Simulation summary

We ran r2SCAN + defect scattering theory on a Hf_Si center in NiSi (nickel monosilicide) [Pnma, No. 62] (remark: not checked against measurements) and found that its direction-averaged residual resistivity per atomic percent in the dilute limit is 18.5 μΩ cm per at.%, its dilute-limit defect resistivity per at.% for current along a is 15.4 μΩ cm per at.%, its specific residual resistivity along the b axis (dilute limit) is 22.8 μΩ cm per at.% and its residual resistivity increase per at.% of defects along [001], dilute limit is 17.4 μΩ cm per at.%.

We ran HISS on Cr on Hf's site in monoclinic HfO2 [P21/c] (net spin 3 μB at charge -1 and 4 μB at charge -2) (remark: one vibration describes it poorly; such values missed their lab check) and found that its Huang–Rhys factor in charge state -1, starting from the geometry of charge state -2 is 58, its effective phonon frequency ħΩ for charge state -1 in the -1/-2 configuration coordinate diagram is 35 meV, its Huang–Rhys factor in charge state -2, starting from the geometry of charge state -1 is 61 and its effective phonon frequency ħΩ for charge state -2 in the -1/-2 configuration coordinate diagram is 22 meV.

We ran B2GP-PLYP-D3(BJ)//ωB97X-D3(BJ) on cleavage of the WO2–Cl bond in gas-phase WO2Cl (remark: not checked against measurements) and found that its bond cleavage energy at 0 K is 4.89 eV.

We ran HSE06-D3(BJ)//r2SCAN+rVV10 with a CCSD(T) cluster correction on the reaction AsH3(g) → AsH2* + H* (dissociative adsorption) at the two atoms of one dimer (bare Si and bare Si) on otherwise H-terminated Si(001)-(2×1) (in-plane supercell area 2.36 nm²) (remark: not checked against measurements) and found that its binding energy before reaction (negative if bound) is -0.80 eV and its reaction energy relative to the separated reactants is -2.64 eV.

We ran ωB97X-D3(BJ) on gaseous SbCl5⁺ (doublet, cation of: antimony pentachloride) and found that its Hirshfeld charge of the antimony atom is 0.68 e, its least positive Hirshfeld charge at a single Cl center is 0.06 e, its most positive Hirshfeld charge on a single Cl atom is 0.10 e, its Hirshfeld spin on Sb is 0.00, its lowest spin population on an individual chlorine atom from Hirshfeld analysis is 0.00 and its highest Cl Hirshfeld spin population is 0.98.

We ran HISS on N-doped amorphous In-Zn-O (one N_O, In:Zn = 1:2) (O site whose first shell was Zn at 1.88, 1.92, 1.94 and 2.12 Å, electron chemical potential at the CBM, atomic chemical potentials set by ½N2 and ½O2) (remark: a learned potential made the glass; not checked against measurements, and a related check on crystals missed; a single hole may be bound too weakly; one site in one model) and found that its formation energy in charge state 0 is 4.72 eV.

When oxygen vacancy near the a-Al2O3/a-InGa3Zn2O8 interface (5.1 Å into the amorphous Al2O3 from interface 2, total charge +1, reaction: H in the O vacancy → the vacancy + H on a nearby anion) is calculated with HISS + transition-state theory with a kT/h prefactor (remark: one path at one site in one model; the products have a lower arrangement; not checked against measurements), the decadic logarithm of the ZPVE-corrected rate constant of the reverse reaction in s⁻¹ at 125 °C is 10.9 and the decadic logarithm of the ZPVE-corrected rate constant of the reverse reaction in s⁻¹ at 400 °C is 12.0.

We ran r2SCAN+rVV10 on single Rh atom on freestanding 1T-TiS2 monolayer with two S vacancies at nearest sites on opposite faces (saddle-point geometry for through-sheet diffusion) and found that its out-of-plane distance from the centre plane of the sheet is 1.41 Å, its QTAIM charge of Rh is -0.51 e, its r_min(Rh–Ti) is 2.31 Å, its r_min(Rh–S) is 2.45 Å and its sheet distortion energy (E_dist) is 1.38 eV.